W substituted at Al sites of the NiAl(110)/wurtzite AlN(000-1) coincidence interface, N-terminated on the AlN side, most compressed Al site, solute density 1/0.93 nm⁻², coincidence cell 8:11, twist 12.4°, ε(AlN) = 3.7%, -2.7%; r²SCAN (remark: not checked against measurements; an idealized interface, with no sites tried inside the AlN); solute segregation energy, referenced to a substitutional site in bulk NiAl (negative values favour segregation) -0.09 eV
W replacing Al at the Σ7 (321) symmetric tilt boundary about [-111] in CsCl-type NiAl, area per solute atom of 0.92 nm²; RPBE (remark: not checked against measurements); E_seg at the most stable segregation site, relative to a substitutional site in bulk NiAl (negative if bound) -0.31 eV